Computed values

RuBC [P63mc, hexagonal] was studied in PET-OMat-S (machine-learned potential), where its heat of formation equals 0.26 eV atom⁻¹.
In3B3N5P [P-6m2, hexagonal] was studied in DFT (LDA) (remark: doubtful: it includes the strain energy of another functional's geometry), where its heat of formation equals 0.73 eV atom⁻¹.
Ba2OCl2 [Cmmm, orthorhombic] was studied in SevenNet-0+D3(BJ) (machine-learned potential), where its heat of formation equals -2.68 eV atom⁻¹.
Within DFT-r2SCAN, L11 NiCu [R-3m, rhombohedral] (remark: doubtful: it includes the strain energy of another functional's geometry) is found to have a heat of formation of 0.04 eV atom⁻¹.